Computed values

crystal & case & functional & remark & ⁶⁷Zn NMR quadrupolar coupling parameter C_Q [MHz] \\
\hline
amorphous InGaZnO$_4$ & Zn atom (bonded to 5 O; 3.30 Å from the defect) at interstitial H (charge +1; as a hydroxyl; nearest metals Zn at 2.2 Å, In at 2.5 Å, In at 2.6 Å, Ga at 2.6 Å and In at 2.7 Å) & LAK on r2SCAN geometries & such values missed their lab check; a learned potential made the glass & -22.8 \\